crystal, symmetry, case, functional, remark, result
ordered Ge₁.₅Si₁₅.₅Ga, Cm, pair in the close arrangement, PBEsol, -, calculated HOMO-LUMO energy gap ΔEHL 0.000 eV
ε-iron monosilicide, P2₁3, "Ge replacing Fe, 1/16 substitution", r²SCAN, "doubtful: the moment doesn't fit the electron count, so bands are partly filled on this k-mesh", calculated HOMO-LUMO energy gap ΔEHL 0.000 eV
Ta3Nb5P8, P1, "neutral Nb vacancy (site 1 of 3), 32-atom cell", HSE06, -, calculated HOMO-LUMO energy gap ΔEHL 0.000 eV
Mg₂SnGeN₄, Pmn2₁, "Au replacing Mg, 1/8 substitution", DD-RSH-CAM, -, calculated HOMO-LUMO energy gap ΔEHL 1.887 eV; M_tot per cell 1 μB; largest local spin magnetic moment μ_spin 0.320 μB
SeO₂ (selenium(IV) oxide), P2₁2₁2₁, "Cl replacing O (1-fold site), 1/16 substitution", r²SCAN+D3(BJ), -, calculated HOMO-LUMO energy gap ΔEHL 1.243 eV
PdSnS, Pca21, "neutral S-on-Pd antisite, 24-atom cell", vdW-DF-cx, -, calculated HOMO-LUMO energy gap ΔEHL 0.066 eV
In₆AlSb₇, I4̄m2, "Ge replacing In (site 1 of 3), 1/12 substitution", optPBE-vdW, -, calculated HOMO-LUMO energy gap ΔEHL 0.000 eV
MnCr₂GeS₆, R3, "neutral H at an interstitial site, 30-site supercell", HSE06, -, calculated HOMO-LUMO energy gap ΔEHL 0.000 eV; M_tot per cell 32 μB; largest local spin magnetic moment μ_spin 4.445 μB
Ga₃AlP₂Sb₂, Amm2, "neutral P vacancy (next to 2 Al and 2 Ga), 32-site supercell", PBEsol, -, calculated HOMO-LUMO energy gap ΔEHL 0.000 eV
SrCdSbBr, R-3m, "As substituting for Sb, 1 in 8", rev-vdW-DF2, -, calculated HOMO-LUMO energy gap ΔEHL 0.267 eV
In₄GaPAs₄, Cm, "neutral O at an interstitial site, 30-site supercell", vdW-DF-cx, -, calculated HOMO-LUMO energy gap ΔEHL 0.037 eV
In₂Al₄N₅As, P3m1, -, HSE12, -, calculated HOMO-LUMO energy gap ΔEHL 0.000 eV
ordered CdSe₀.₂Te₀.₈, I4̄m2, "neutral Cd self-interstitial, 30-site supercell", PBEsol, doubtful: it relaxed to a cell whose proportions differ from the given one's by over 8%, calculated HOMO-LUMO energy gap ΔEHL 0.000 eV
WMoSSe₂Te, P3m1, "Sb replacing Se (site 2 of 4), 1/12 substitution", B1WC, "doubtful: the moment doesn't fit the electron count, so bands are partly filled on this k-mesh", calculated HOMO-LUMO energy gap ΔEHL 0.000 eV; M_tot per cell 0.500 μB; largest local spin magnetic moment μ_spin 0.147 μB
AgBC4N4, P-43m, "Hf substituting for Ag, 1 in 4", r²SCAN, "doubtful: the run may have ended in a false, metastable or unconverged electronic or spin state", calculated HOMO-LUMO energy gap ΔEHL 0.000 eV
Ge₈SSe₂Te₅, P1, -, r²SCAN+SOC, -, calculated HOMO-LUMO energy gap ΔEHL 0.497 eV
In₃Al₂As₄Sb, C2, "Mg replacing Al (next to 4 As), 1/6 substitution", LDA, -, calculated HOMO-LUMO energy gap ΔEHL 0.000 eV
cubic STO, -, "Ir replacing Ti, 1/8 substitution", HSE06, -, calculated HOMO-LUMO energy gap ΔEHL 0.892 eV; M_tot per cell 1 μB; largest local spin magnetic moment μ_spin 0.670 μB
AgAuS₂, P1̄, "Cd replacing Ag, 1/9 substitution", HSE06, "doubtful: a missing or small moment may come from starting with too little spin, or none", calculated HOMO-LUMO energy gap ΔEHL 0.000 eV
ordered Sn₀.₀₆₂₅Ge₀.₁₈₇₅Si₀.₇₅, P1, "neutral Ge vacancy (site 1 of 3), 48-site supercell", HSE06, "doubtful: the moment doesn't fit the electron count, so bands are partly filled on this k-mesh", calculated HOMO-LUMO energy gap ΔEHL 0.000 eV; M_tot per cell 0.500 μB; largest local spin magnetic moment μ_spin 0.057 μB
WMo3S4Te4, P-6m2, "Se substituting for S (next to 3 Mo), 1 in 16", HSE06, -, calculated HOMO-LUMO energy gap ΔEHL 0.000 eV
orthorhombic CuGeO3, Pmma, "H substituting for O (3-fold site), 1 in 18", GAM, not the ground state, calculated HOMO-LUMO energy gap ΔEHL 0.086 eV
NaH2I, P21/m, "Te substituting for I, 1 in 8", DD-RSH-CAM, -, calculated HOMO-LUMO energy gap ΔEHL 3.102 eV; M_tot per cell 1 μB; largest local spin magnetic moment μ_spin 0.592 μB
HfSnO₄, Pmmm, "Bi replacing Hf (site 2 of 2), 1/4 substitution", r²SCANh, -, calculated HOMO-LUMO energy gap ΔEHL 0.000 eV
Ga3AlN3P, R3m, "As substituting for N, 16.7% As", LDA, -, calculated HOMO-LUMO energy gap ΔEHL 0.000 eV
LiCl (lithium chloride), P6₃/mmc, "neutral H at an interstitial site, 48-site supercell", HSE06, -, calculated HOMO-LUMO energy gap ΔEHL 3.451 eV; M_tot per cell 1 μB; largest local spin magnetic moment μ_spin 0.584 μB
Sr₃In₂As₄, C2/m, "neutral Sr vacancy (5-fold site), 27-site supercell", PBEsol, -, calculated HOMO-LUMO energy gap ΔEHL 0.000 eV; calculated max. energy gap near EF 0.207 eV
ordered HgSe₀.₅Te₀.₅, P4̄m2, "Cl replacing Te, 25% Cl-doped", PBEsol, -, calculated HOMO-LUMO energy gap ΔEHL 0.000 eV
Cu₂HgSnSe₄, Pmn2₁, "Pb replacing Sn, 1/4 substitution", AM05, "doubtful: the k-points may have missed a band edge, or a crossing of bands", calculated HOMO-LUMO energy gap ΔEHL 0.048 eV
Ca₃Bi₂Sb, P6₃/mcm, "Ti replacing Ca, 16.7% Ti-doped", LDA, -, calculated HOMO-LUMO energy gap ΔEHL 0.000 eV
Zr₂SnSiTe₂, P4̄m2, -, SG4, -, calculated HOMO-LUMO energy gap ΔEHL 0.000 eV
RbSe, P31m, "Bi replacing Se (site 2 of 2), 1/18 substitution", PBEsol+D3(BJ), -, calculated HOMO-LUMO energy gap ΔEHL 0.000 eV